Crystal, Space group, Theory, Magnetic moment [μB per atom]
Y3UZr2N6, C2/m, r²SCAN, 0.0
NiRhIr2, Pmm2, r²SCAN, 0.0
Ca3LaMn4O12, Pm, r2SCAN+U, 0.7
BaPu2F8, P-1, r²SCAN, 0.0